Simulation summary

Crystal & Space group & System & Theory & Remark & Result \\
\hline
C1 Mo2 & #60 & B$_\text{i}$ migration, [010] direction, where diffusivity is lowest & PBEsol + harmonic transition-state theory on rescaled r2SCAN geometries and vibrations & not checked against measurements; one saddle of the network is mostly a move of host atoms, with an assumed prefactor; most of the impurity would be trapped at vacancies, so a measured diffusivity would be lower & base-10 logarithm of the diffusivity D (m²/s) at 100 °C -44.6; base-10 logarithm of the diffusivity D (m²/s) at 400 °C -27.2; base-10 logarithm of the diffusivity D (m²/s) at 800 °C -19.2; apparent activation energy of the diffusion coefficient at 400 °C 2.87 eV; base-10 logarithm of the Arrhenius prefactor for diffusion in m²/s at 400 °C -5.7 \\
C1 Ti1 & #225 & S$_\text{i}$ migration, stable configuration: substitutional S on the C sublattice plus the ejected C atom & PBEsol + harmonic transition-state theory on rescaled r2SCAN geometries and vibrations & not checked against measurements; the lowest interstitial has a host atom off its site, which may take a high barrier to reach; in the undisturbed crystal it would dissolve less, bind to vacancies much more strongly and perhaps move faster; a lower path may have been missed; most of the impurity would be trapped at vacancies, so a measured diffusivity would be lower; reaching this path from the most stable site may cost more & base-10 logarithm of the diffusivity D (m²/s) at 100 °C -84.8; base-10 logarithm of the diffusivity D (m²/s) at 400 °C -50.3; base-10 logarithm of the diffusivity D (m²/s) at 800 °C -34.3; apparent activation energy of the diffusion coefficient at 400 °C 5.74 eV; base-10 logarithm of the Arrhenius prefactor for diffusion in m²/s at 400 °C -7.3 \\
TiSi2 & Cmcm & Cl migration by the interstitial mechanism, on the way Cl takes a site of Si and pushes that atom out, in the fastest direction, along [001] & PBEsol + harmonic transition-state theory on rescaled r2SCAN geometries and vibrations & not checked against measurements; one hop wasn't confirmed by a DFT saddle, so a barrier may be higher; most of the impurity would be trapped at vacancies, so a measured diffusivity would be lower; reaching this path from the most stable site may cost more & base-10 logarithm of the diffusivity D (m²/s) at 100 °C -19.6; base-10 logarithm of the diffusivity D (m²/s) at 400 °C -13.4; base-10 logarithm of the diffusivity D (m²/s) at 800 °C -10.6; apparent activation energy of the diffusion coefficient at 400 °C 1.02 eV; base-10 logarithm of the Arrhenius prefactor for diffusion in m²/s at 400 °C -5.8 \\
added oxygen atom in amorphous Ru$_{80}$P$_{20}$ & - & averaged over cells, tunneling neglected & r2SCAN + harmonic transition-state theory & not checked against measurements; a most stable site has a host atom moved to another place, and a lower one may have been missed; for H in metallic glasses such barriers are mostly above the measured ones; a learned potential made the glass; may be off by several orders of magnitude & decimal logarithm of diffusivity D in m²·s⁻¹ at T = 25 °C -31.5; decimal logarithm of diffusivity D in m²·s⁻¹ at T = 100 °C -26.5; decimal logarithm of diffusivity D in m²·s⁻¹ at T = 400 °C -17.7 \\
NbB2 & P6/mmm & H migration by the interstitial mechanism, no tunneling, in the fastest direction, within the (001) plane & PBEsol + harmonic transition-state theory on rescaled r2SCAN geometries and vibrations & not checked against measurements; the real crystal is probably full of vacancies, unlike this ideal one; most of the impurity would be trapped at vacancies, so a measured diffusivity would be lower & base-10 logarithm of the diffusivity D (m²/s) at 100 °C -12.3; base-10 logarithm of the diffusivity D (m²/s) at 400 °C -9.8; base-10 logarithm of the diffusivity D (m²/s) at 800 °C -8.6; apparent activation energy of the diffusion coefficient at 400 °C 0.42 eV; base-10 logarithm of the Arrhenius prefactor for diffusion in m²/s at 400 °C -6.6 \\
C1 Ta1 & #225 & I$_\text{i}$ migration, stable configuration: substitutional I on the C sublattice plus the ejected C atom & r2SCAN+rVV10 + harmonic transition-state theory on rescaled r2SCAN geometries and vibrations & not checked against measurements; the small cell strains the interstitial, raising its energy; the small cell strains the saddle, raising its energy; a lower path may have been missed; most of the impurity would be trapped at vacancies, so a measured diffusivity would be lower & base-10 logarithm of the diffusivity D (m²/s) at 100 °C -79.2; base-10 logarithm of the diffusivity D (m²/s) at 400 °C -47.0; base-10 logarithm of the diffusivity D (m²/s) at 800 °C -32.1; apparent activation energy of the diffusion coefficient at 400 °C 5.34 eV; base-10 logarithm of the Arrhenius prefactor for diffusion in m²/s at 400 °C -7.0 \\
Al3 Ti1 & #139 & S$_\text{i}$ migration, easiest diffusion direction, lying in (001) & r2SCAN + harmonic transition-state theory & not checked against measurements; one saddle of the network is mostly a move of host atoms, with an assumed prefactor; most of the impurity would be trapped at vacancies, so a measured diffusivity would be lower & base-10 logarithm of the diffusivity D (m²/s) at 100 °C -14.8; base-10 logarithm of the diffusivity D (m²/s) at 400 °C -11.0; base-10 logarithm of the diffusivity D (m²/s) at 800 °C -9.3; apparent activation energy of the diffusion coefficient at 400 °C 0.62 eV; base-10 logarithm of the Arrhenius prefactor for diffusion in m²/s at 400 °C -6.4 \\
MoN & Pnma & Ar migration by the interstitial mechanism, at rest Ar takes a site of N and pushes that atom out, in the fastest direction, along [010] & RPBE + harmonic transition-state theory on rescaled r2SCAN geometries and vibrations & not checked against measurements; the small cell strains the interstitial, raising its energy; the barrier along one axis is at rougher settings; one hop wasn't confirmed by a DFT saddle, so a barrier may be higher; most of the impurity would be trapped at vacancies, so a measured diffusivity would be lower & base-10 logarithm of the diffusivity D (m²/s) at 100 °C -33.9; base-10 logarithm of the diffusivity D (m²/s) at 400 °C -22.2; base-10 logarithm of the diffusivity D (m²/s) at 800 °C -16.7; apparent activation energy of the diffusion coefficient at 400 °C 1.96 eV; base-10 logarithm of the Arrhenius prefactor for diffusion in m²/s at 400 °C -7.5 \\
N3 Nb4 & #139 & Cl$_\text{i}$ migration, via kick-out of N by Cl, along the slowest diffusion direction, in the (001) plane & r2SCAN + harmonic transition-state theory & not checked against measurements; the small cell strains the saddle, raising its energy; a lower path may have been missed; most of the impurity would be trapped at vacancies, so a measured diffusivity would be lower & base-10 logarithm of the diffusivity D (m²/s) at 100 °C -61.5; base-10 logarithm of the diffusivity D (m²/s) at 400 °C -36.7; base-10 logarithm of the diffusivity D (m²/s) at 800 °C -25.2; apparent activation energy of the diffusion coefficient at 400 °C 4.12 eV; base-10 logarithm of the Arrhenius prefactor for diffusion in m²/s at 400 °C -5.8 \\
N1 Ta2 & #162 & He$_\text{i}$ migration, easiest diffusion direction, lying in (001) & PBEsol + harmonic transition-state theory on rescaled r2SCAN geometries and vibrations & not checked against measurements; most of the impurity would be trapped at vacancies, so a measured diffusivity would be lower; reaching this path from the most stable site may cost more & base-10 logarithm of the diffusivity D (m²/s) at 100 °C -10.0; base-10 logarithm of the diffusivity D (m²/s) at 400 °C -8.6; base-10 logarithm of the diffusivity D (m²/s) at 800 °C -7.9; apparent activation energy of the diffusion coefficient at 400 °C 0.23 eV; base-10 logarithm of the Arrhenius prefactor for diffusion in m²/s at 400 °C -6.9 \\
Si2 V1 & #180 & P$_\text{i}$ migration, migration through the Si site with P kicking out its occupant, in the [001] direction of maximum diffusivity & PBEsol + harmonic transition-state theory on rescaled r2SCAN geometries and vibrations & not checked against measurements; one saddle of the network is mostly a move of host atoms, with an assumed prefactor; a lower path may have been missed; most of the impurity would be trapped at vacancies, so a measured diffusivity would be lower & base-10 logarithm of the diffusivity D (m²/s) at 100 °C -24.0; base-10 logarithm of the diffusivity D (m²/s) at 400 °C -15.9; base-10 logarithm of the diffusivity D (m²/s) at 800 °C -12.2; apparent activation energy of the diffusion coefficient at 400 °C 1.33 eV; base-10 logarithm of the Arrhenius prefactor for diffusion in m²/s at 400 °C -5.9 \\